{"formula": "rhombohedral ScBiRu2O6", "sg": "No. 146", "case": "Mg atom occupying a Sc lattice site (MgSc), 1-in-4 replacement", "xc": "BLYP", "remark": "doubtful: it includes the strain energy of another functional's geometry", "substitutional energy [eV]": 2.37}
{"formula": "tetragonal ordered Mg0.8Zn0.2Se", "sg": "No. 119", "case": "(100)-oriented surface, d_slab = 8.3 Å", "xc": "DFT-PBEsol", "VBM depth below vacuum [eV]": 6.17}
{"formula": "monoclinic LaCo", "sg": "No. 11", "xc": "DFT-PBEsol", "remark": "doubtful: it relaxed to a cell whose proportions differ from the given one's by over 8%", "average volume per atom [Å³ per atom]": 21.0}
{"formula": "hexagonal Mg2RuIn", "sg": "No. 194", "case": "Pb atom occupying an In lattice site (PbIn), 1-in-8 replacement", "xc": "DFT-r2SCAN", "substitutional energy [eV]": 0.42}
{"formula": "orthorhombic Sr3Al2Si2", "sg": "No. 71", "case": "(010)-oriented surface, d_slab = 9.5 Å", "xc": "HSEsol", "work function Φ [eV]": 3.24}
{"formula": "tetragonal Ta2W2VC5", "sg": "No. 139", "case": "(110)-oriented surface, d_slab = 4.4 Å", "xc": "DFT-PBEsol", "specific surface energy [J m-2]": 1.66}
{"formula": "tetragonal ordered Hf0.2Zr0.2Ti0.6N", "sg": "No. 107", "case": "C atom occupying a N lattice site (CN) (next to 1 Hf, 4 Ti and 1 Zr), C doping level: 10%", "xc": "DFT-HSE06", "electronic density of states near the Fermi level (within about 0.4 eV) [states/eV per atom]": 0.309}
{"formula": "Y3Ag2Al7", "sg": "C2/m", "case": "Zn substituting for Al (6-fold site), 1 in 21", "xc": "r2SCAN+rVV10", "remark": "doubtful: it includes the strain energy of another functional's geometry", "substitutional energy [eV]": 0.25}
{"formula": "WAlC2", "sg": "P3m1", "xc": "HLE17", "electronic density of states near the Fermi level (within about 0.4 eV) [states/eV per atom]": 0.455}
{"formula": "tetragonal TaWGe2Si2", "sg": "No. 123", "case": "(110)-oriented surface, d_slab = 4.6 Å", "xc": "DFT-r2SCAN", "work function Φ [eV]": 4.48}
{"formula": "hexagonal Zr3Mn3Ge2Si", "sg": "No. 189", "case": "(10-10)-oriented surface, d_slab = 22.7 Å", "xc": "DFT-HSE06", "computed band gap [eV]": 0.00}
{"formula": "orthorhombic V4Pd", "sg": "No. 69", "case": "(100)-oriented surface, d_slab = 7.7 Å", "xc": "HSEsol", "electronic density of states near the Fermi level (within about 0.2 eV) [states/eV per atom]": 0.746}
{"formula": "NbW2S3Se3", "sg": "P3m1", "case": "V substituting for Nb, 1 in 4", "xc": "rVV10", "electronic density of states near the Fermi level (within about 0.4 eV) [states/eV per atom]": 0.230, "spin polarisation near the Fermi level [%]": -0.75, "net spin magnetic moment per cell [μ_B]": 2.281, "maximum spin magnetic moment on a single atom [μ_B]": 1.054}
{"formula": "h-yttrium indium oxide", "case": "Ca atom occupying an Y lattice site (CaY) (site 2 of 2), 1-in-6 replacement", "xc": "DD-RSH-CAM", "computed energy gap between occupied and unoccupied states [eV]": 0.000, "net spin magnetic moment per cell [μ_B]": 1, "maximum spin magnetic moment on a single atom [μ_B]": 0.146}
{"formula": "monoclinic CuVO3", "sg": "No. 8", "case": "(010)-oriented surface, d_slab = 6.3 Å", "xc": "DFT-PBEsol", "specific surface energy [J m-2]": 0.85}
{"formula": "trigonal YGaGe", "sg": "No. 156", "case": "neutral Ga antisite on the Ge site (GaGe), cell size N_atoms = 24", "xc": "HSEsol", "electronic density of states near the Fermi level (within about 0.4 eV) [states/eV per atom]": 0.161}